short-circuited Ru(0001)/Hf0.5Zr0.5O2(111)/Ru(0001) capacitor with a polar Pca2_1 film, 6 cation planes thick, ordered alloy, hcp Ru strained to fit the film, abrupt single-domain model, polarization counted from cubic fluorite, with Mo in place of the metal of the electrode's first plane at its top interface, polarized away from the top interface
functional: LDA on r2SCAN+rVV10 geometries
remark: not checked against measurements
out-of-plane electric field E_film (negative if opposed to the polarization P): 5.3 MV/cm